With r2SCAN+rVV10, we obtain for the (100) facet of monoclinic NdTlP2S7 (P21/c, #14) (outermost layer Tl, subsurface 2 S) an outward displacement of the outermost Tl atoms relative to the slab centre of -0.41 Å. Calculations on the (10-11) surface of Ca4MnF10 (R-3m) (ending in F over F, Ca, F, Ca, F, F and Mn) with r2SCAN+U yield an outward displacement of the outermost F atoms relative to the slab centre of -0.09 Å. Calculations on the (001) surface of SrPdGa3 (Cmcm) (ending in half a plane of Ga over SrPdGa) with r2SCAN yield an outward displacement of the outermost Ga atoms relative to the slab centre of -0.17 Å. Calculations on the (100) facet of orthorhombic Sn2Pd2Sc (Pmmn, #59) (outermost layer Sn2Pd2Sc, subsurface Sn2Pd2Sc) with r2SCAN yield an outward displacement of the outermost Sc atoms relative to the slab centre of -0.04 Å, an outward displacement of the outermost Pd atoms relative to the slab centre of -0.16 Å and an outward displacement of the outermost Sn atoms relative to the slab centre of 0.07 Å. With r2SCAN+rVV10, we obtain for the (40-1) facet of monoclinic C9H6CoN6O2 (C2/m, #12) (outermost layer N (out of C2H4N), subsurface 3 N (out of C2N3), 2 C (out of C2N3), H2N, N, 2 O, C, C2H4 (out of C2H4N) and 2 C) an outward displacement of the outermost N atoms relative to the slab centre of -0.19 Å. With r2SCAN, we obtain for the (100) surface of Ta2B (I4/mcm) (ending in Ta over B) an outward displacement of the outermost Ta atoms relative to the slab centre of -0.16 Å. Calculations on the (001) facet of orthorhombic InPtSr (Pnma, #62) (outermost layer In, subsurface Pt) with r2SCAN yield an outward displacement of the outermost In atoms relative to the slab centre of -0.10 Å. Calculations on the (100) facet of monoclinic Bi2SrO4 (C2/m, #12) (outermost layer Bi, subsurface 2 O) with r2SCAN+rVV10 yield an outward displacement of the outermost Bi atoms relative to the slab centre of 0.01 Å. With r2SCAN, we obtain for the (001) surface of SrGeOSe2 (P212121) (ending in Se over Sr) an outward displacement of the outermost Se atoms relative to the slab centre of -0.03 Å. With r2SCAN+rVV10, we obtain for the (100) surface of InAlCl4 (Pnma) (ending in Cl over AlCl2 and In) an outward displacement of the outermost Cl atoms relative to the slab centre of -0.56 Å. With r2SCAN, we obtain for the (20-1) surface of Mn3As2 (C2/m) (ending in half a plane of Mn over MnAs) an outward displacement of the outermost Mn atoms relative to the slab centre of -0.85 Å. With r2SCAN+rVV10, we obtain for the (001) facet of monoclinic IrLa4Se2S (P2/m, #10) (outermost layer a half layer of Se, subsurface La) an outward displacement of the outermost Se atoms relative to the slab centre of -0.14 Å. With r2SCAN, we obtain for the (001) surface of Ti (Fmmm) (ending in Ti over Ti) an outward displacement of the outermost Ti atoms relative to the slab centre of -0.17 Å. Calculations on the (010) facet of monoclinic CsSbSe2 (P21/c, #14) (outermost layer a half layer of Se, subsurface Sb, Se, Cs, Cs, Se, Sb, 2 Se and Sb) with r2SCAN+rVV10 yield an outward displacement of the outermost Se atoms relative to the slab centre of -0.10 Å. Calculations on the (211) facet of tetragonal Ni2B (I4/mcm, #140) (outermost layer B, subsurface Ni) with r2SCAN yield an outward displacement of the outermost B atoms relative to the slab centre of -0.21 Å. Calculations on the (10-14) surface of RbTbSe2 (R-3m) (ending in Se over RbTb) with r2SCAN+rVV10 yield an outward displacement of the outermost Se atoms relative to the slab centre of 0.00 Å.